Crystal & Space group & Case & Method & Remark & Isotropic ¹¹⁹Sn hyperfine coupling constant A$_{iso}$ [MHz] & Axial component b of the tin-119 hyperfine tensor (A∥ = A$_{iso}$ + 2b) [MHz] \\
\hline
rutile SnO2 & P42/mnm & F on O's site next to N on O's site, charge +1, spin 1/2, about C2v symmetry, nucleus: Sn with 5 O at 2.03 to 2.07 Å and 1 N at 2.15 Å, 2.15 Å from the atom with the most spin & HSE06 hybrid DFT & the isotropic part lacks core polarization & 244 & 8.45 \\